HfIrCuAl(110) surface (F-43m), 4.4 Å thick
functional: r²SCAN+SOC
surface formation energy: 1.8 J/m^2